We ran r²SCAN on Li4Ge3SiO10 (P1) and found that its electron effective mass is 0.58 electron masses.

We ran r²SCAN on RbLiSO4 (P21/c) and found that its electron effective mass is 0.58 electron masses.

We ran r²SCAN on tetragonal Rb2ZnCl2F2 (#139) and found that its electron effective mass is 0.50 electron masses.

When monoclinic C18H12Br2 (#14) is calculated with r2SCAN+rVV10, the electron effective mass is 1.80 electron masses.

When triclinic Mn(AsF6)2 (#2) is calculated with r2SCAN+U+rVV10, the electron effective mass is 0.87 electron masses.

When tetragonal YNbO4 is calculated with r²SCAN, the electron effective mass is 3.10 electron masses.

We ran r²SCAN on spinel-type HgAl2Se4 and found that its electron effective mass is 0.08 electron masses.

We ran r2SCAN+rVV10 on tetragonal Fr3MnH5 (#140) and found that its electron effective mass is 3.80 electron masses.

When MgN2Cl2 (C2/m) is calculated with r2SCAN+rVV10, the electron effective mass is 2.50 electron masses.

We ran r2SCAN+rVV10 on monoclinic CsPu2Br6 (#12) and found that its electron effective mass is 23.00 electron masses.

We ran r²SCAN on monoclinic Cu2GeS3 (Cc) and found that its electron effective mass is 0.16 electron masses.

We ran r2SCAN+rVV10 on C6H6AgNO3S (P21/c) and found that its electron effective mass is 2.00 electron masses.